Calculated properties

- Al<sub>0.67</sub>Sc<sub>0.33</sub>N in the zinc blende structure with magnesium occupying 6.25% of the cation sites and compensating vacancies at 2.08% of the nitrogen sites, cell and ions relaxed to zero stress, single Al<sub>29</sub>Sc<sub>16</sub>Mg<sub>3</sub>N<sub>47</sub> SQS cell: DFT (PBEsol) (remark: not checked against measurements) relative energy with respect to the wurtzite phase 126.8 meV per formula unit
- PO<sub>2</sub>⁺ + H + 2e⁻ channel in electron ionization of gaseous PO<sub>2</sub>H: CCSD(T)//ωB97X-D3(BJ) (remark: not checked against measurements) thermochemical threshold E<sub>th</sub>(0 K) 14.14 eV
- Mo(110) surface reaction step Al(CH<sub>3</sub>)<sub>3</sub>I(s) + MoI<sub>3</sub>(s) → Al(CH<sub>3</sub>)<sub>2</sub>I(s) + Mo(CH<sub>3</sub>)I<sub>3</sub>(s), with (s) denoting an adsorbed surface species: RPBE//rev-vdW-DF2 (remark: an adsorbate has partly split; a pose with a barely broken bond is lower; a bond is so stretched that an adsorbate may be little more than its pieces; close to its periodic image, so may depend on the cell's size; the barrier may be far too high, as the path may not begin at the reactant's lowest pose; only an estimate, as no saddle converged; a reactant or product has no intact minimum) activation barrier from reactants adsorbed at infinite separation 0.75 eV
- Cr-doped wurtzite AlN with Cr on 4.17% of cation sites, zero external stress, random alloy modelled by one Al<sub>46</sub>Cr<sub>2</sub>N<sub>48</sub> SQS, no domain walls: r2SCAN+rVV10 clamped-ion piezoelectric constant e33 -0.43 C m⁻², e33 (internal-strain contribution) 2.06 C m⁻², clamped-ion elastic constant C33 462 GPa
- B19 MoIr (space group Pmma, no. 51): r2SCAN + Boltzmann transport (remark: this method missed its lab check; the phonons aren't converged) ρ<sub>ph</sub> along the a axis at 673 K 26.3 μΩ-cm, phonon-limited electrical resistivity along b at 673 K 26.8 μΩ-cm, phonon-limited electrical resistivity along c at 673 K 27.0 μΩ-cm, ρ<sub>ph</sub>,avg at 673 K (average over directions) 26.7 μΩ-cm
- amorphous 3:1:1 indium-gallium-zinc oxide, O atom (bonded to 3 In at 2.07 to 2.08 Å), no defects, quench #2: HSE06 on r2SCAN geometries (remark: such values missed their lab check; a learned potential made the glass) ¹⁷O quadrupolar coupling constant C_Q 5.30 MHz
- clean copper (111) surface, reaction HfCl4 → HfCl3* + Cl* at a full inhibitor layer of CF3COOH (bound by CF3COOH → C2O2F3* + ½ H2; 6.1 per nm²), 1.48 nm² supercell, gas pressure 10 Pa: transition-state theory on r2SCAN+rVV10 (remark: not checked against measurements; the inhibitors move aside, over an unknown barrier; the top may be a constrained point on the way into the layer; with estimated vibrations) log10 of the net rate per site in s⁻¹ at 150 °C, ignoring competing reactions -16.2, log10 of the net rate per site in s⁻¹ at 250 °C, ignoring competing reactions -13.1, log10 of the net rate per site in s⁻¹ at 350 °C, ignoring competing reactions -11.0
- Si-substituted ZrO<sub>2</sub> with the tetragonal P42/nmc structure and an Si cation fraction of 3.12%, cell and ions relaxed to zero stress, single Zr<sub>31</sub>SiO<sub>64</sub> SQS cell: r2SCAN+rVV10 (remark: this method missed its lab check) average low-frequency dielectric constant at constant strain 41.7, smallest principal value of ε<sub>r</sub>^S (static) 19.9, middle eigenvalue of the static dielectric tensor at fixed strain 52.4, largest principal static ε<sub>r</sub> at constant strain 52.9